Simulation summary

Q: What does PBEsol ΔSCF on r2SCAN+rVV10 geometries give for a surface Si atom (bonded to 4 Ni and Si, and to S of the adsorbate; level with the adsorbate-free surface's top heavy atom) beside reacted EtSH (split into C2H5S (on Si) and H (on Si)) on NiSi(010) (clean surface, Pnma indexing, b = shortest axis) (surface coverage 0.89 nm⁻²) (remark: its lab check passed, but had no case like this; the thin slab distorts; the surface is metastable, as it has a lower form; other products may be lower)?
A: The EB(Si 2p3/2) (EF = 0, calibrated to one experimental line) is 99.75 eV and the Si 2p3/2 BE shift from the substrate signal is -0.01 eV.

Q: What does PBEsol ΔSCF on r2SCAN+rVV10 geometries give for a surface Si atom (bonded to 3 O, and to F of the adsorbate; 2.3 Å below the adsorbate-free surface's top heavy atom) beside reacted NF3 (split into CH3F2N (with CH3 from the slab, with no bond to the surface) and F (on Si)) on α-cristobalite SiO2(101) with 4.9 Si-CH3 per nm² (coverage 0.61 per nm²) (remark: its lab check passed, but had no case like this; other products may be lower)?
A: The Si 2p3/2 core-level binding energy (CLBE, from the surface's pre-adsorption vacuum level, aligned to one measured peak) is 107.84 eV and the Si 2p3/2 BE shift from the substrate signal is 0.63 eV.

Task: estimate the HSE06 ΔSCF on r2SCAN+rVV10 geometries result for a Si atom (in C3H9Si; bonded to 3 C, and to S of the surface) of the adsorbed product of the step S-H* + SiMe3(NMe2) → S-SiMe3* + HNMe2 on Ge(100)-(2×1) with one SH and one H coadsorbed on each dimer in a non-alternating arrangement along the row (surface coverage 0.78 nm⁻²) (remark: its lab check passed, but had no case like this; the product may have lower forms).
Answer: Si 2p3/2 core-level binding energy (CLBE, from the surface's pre-adsorption vacuum level, aligned to one measured peak) 105.45 eV

Task: estimate the RPBE ΔSCF on r2SCAN+rVV10 geometries result for a surface Si atom (bonded to 3 Co and 2 Si, and to N of the adsorbate; 0.1 Å above the adsorbate-free surface's top heavy atom) beside reacted SiH3(NMe2) (split into C2H8NSi (on Co and Si) and H (on Co and Si)) on clean CoSi2(111) with the surface stacking sequence Si/Co/Si (surface coverage 0.91 nm⁻²) (remark: its lab check passed, but had no case like this; other products may be lower).
Answer: EB(Si 2p3/2) (EF = 0, calibrated to one experimental line) 99.63 eV and Si 2p3/2 BE shift from the substrate signal 0.13 eV

Task: estimate the HSE06 ΔSCF on r2SCAN+rVV10 geometries result for a Si atom (in F3Si; bonded to 3 F, and to Si of the surface) of reacted SiF4 (split into F3Si (on Si) and F (on Si)) on clean Si(100)-p(2×2) surface with asymmetric dimers (surface coverage 0.85 nm⁻²) (remark: its lab check passed, but had no case like this; other products may be lower).
Answer: Si 2p3/2 core-level binding energy (CLBE, from the surface's pre-adsorption vacuum level, aligned to one measured peak) 108.00 eV and Si 2p3/2 BE shift from the substrate signal 3.71 eV

Task: estimate the r2SCAN ΔSCF on r2SCAN+rVV10 geometries result for a Si atom (in C4H13NSi2; bonded to N and 3 C) of reacted SiMe3(NHSiMe3) (split into C4H13NSi2 (on Rh) and 2 × CH3 (on Rh)) on bare (111)-oriented rhodium surface (surface coverage 1.01 nm⁻²) (remark: its lab check passed, but had no case like this; other products may be lower; the hole is probably overscreened in this small cell).
Answer: EB(Si 2p3/2) (EF = 0, calibrated to one experimental line) 100.94 eV

Q: What does RPBE ΔSCF on r2SCAN+rVV10 geometries give for a Si atom (bonded to 3 C and Cl) of intact adsorbed SiMe3Cl on bare (111)-oriented copper surface (surface coverage 1.14 nm⁻²) (remark: its lab check passed, but had no case like this; the hole is probably overscreened in this small cell)?
A: The EB(Si 2p3/2) (EF = 0, calibrated to one experimental line) is 101.42 eV.

Q: What does HSE06 ΔSCF on r2SCAN+rVV10 geometries give for a surface Si atom (bonded to 3 C, and to O of the adsorbate; 1.7 Å below the adsorbate-free surface's top heavy atom) beside reacted atomic O (turned into HO2 (with OH from the slab, on Si)) on 4H-SiC(0001) with a monolayer of OH (one on each top Si site) (surface coverage 1.02 nm⁻²) (remark: an idealized termination; other products may be lower)?
A: The Si 2p3/2 core-level binding energy (CLBE, from the surface's pre-adsorption vacuum level, aligned to one measured peak) is 105.87 eV and the Si 2p3/2 BE shift from the substrate signal is 0.40 eV.

Task: estimate the r2SCAN ΔSCF on r2SCAN+rVV10 geometries result for a surface Si atom (bonded to 3 N, and to F of the adsorbate; 1.5 Å below the adsorbate-free surface's top heavy atom) beside reacted MoF6 (split into F5H2MoN (with NH2 from the slab, with no bond to the surface) and F (on Si)) on Si3N4(0001) (β phase, NH2: 6.0 nm⁻², NH: 6.0 nm⁻²) (surface coverage 0.67 nm⁻²) (remark: its lab check passed, but had no case like this; other products may be lower).
Answer: Si 2p3/2 core-level binding energy (CLBE, from the surface's pre-adsorption vacuum level, aligned to one measured peak) 105.30 eV, Si 2p3/2 BE shift from the substrate signal 0.63 eV, initial-state contribution to the Si 2p3/2 core-level shift relative to the substrate peak 0.27 eV and ΔBE_final(Si 2p3/2) vs. substrate peak 0.36 eV

Task: estimate the HSE06 ΔSCF on r2SCAN+rVV10 geometries result for a Si atom (bonded to F and 3 C) of intact adsorbed SiMe3F on amorphous Al2O3 surface at a coverage of 7.2 OH per nm² (surface coverage 0.90 nm⁻²) (remark: its lab check passed, but had no case like this; one small patch, and a learned potential made the glass; the surface is metastable, as it has a lower form).
Answer: Si 2p3/2 core-level binding energy (CLBE, from the surface's pre-adsorption vacuum level, aligned to one measured peak) 107.37 eV

Q: What does PBEsol ΔSCF on r2SCAN+rVV10 geometries give for a surface Si atom (bonded to 2 Si and Ge, and to I of the adsorbate; 0.6 Å below the adsorbate-free surface's top heavy atom) beside reacted SiH2I2 (split into H2ISi (on Ge and Si) and I (on Si)) on p(2×2) asymmetric-dimer phase of clean Si0.5Ge0.5(100) (surface coverage 0.82 nm⁻²) (remark: its lab check passed, but had no case like this; one random arrangement of the alloy; other products may be lower)?
A: The Si 2p3/2 core-level binding energy (CLBE, from the surface's pre-adsorption vacuum level, aligned to one measured peak) is 104.89 eV and the Si 2p3/2 BE shift from the substrate signal is 0.60 eV.

Task: estimate the r2SCAN ΔSCF on r2SCAN+rVV10 geometries result for a Si atom (in SiH3; bonded to 3 H, and to 3 Mo of the surface) of the adsorbed product of the step SiH3(NiPr2) → SiH3* + NiPr2* on bare (110)-oriented molybdenum surface (surface coverage 0.89 nm⁻²) (remark: its lab check passed, but had no case like this; the product may have lower forms).
Answer: EB(Si 2p3/2) (EF = 0, calibrated to one experimental line) 99.71 eV

Task: estimate the PBEsol ΔSCF on r2SCAN+rVV10 geometries result for a Si atom (in Cl3Si; bonded to 3 Cl, and to O of the surface) of reacted SiCl4 (split into Cl3Si (on O) and Cl (on Zn)) on hydroxylated wurtzite ZnO(0001) surface with 5.6 OH per nm² in bridge sites (surface coverage 0.92 nm⁻²) (remark: its lab check passed, but had no case like this; the slab has an unscreened polarization field; the slab's own field lowers the top's lines by roughly 0.2 eV against the substrate's; other products may be lower).
Answer: Si 2p3/2 core-level binding energy (CLBE, from the surface's pre-adsorption vacuum level, aligned to one measured peak) 106.26 eV

Q: What does HSE06 ΔSCF on r2SCAN+rVV10 geometries give for a Si atom (in C3H10NSi; bonded to N and 3 C) of reacted SiMe3(NHSiMe3) (split into C3H9Si (on O) and C3H10NSi (on Zr)) on bare monoclinic ZrO2(-111) (coverage 0.75 per nm²) (remark: its lab check passed, but had no case like this; other products may be lower)?
A: The Si 2p3/2 core-level binding energy (CLBE, from the surface's pre-adsorption vacuum level, aligned to one measured peak) is 105.28 eV.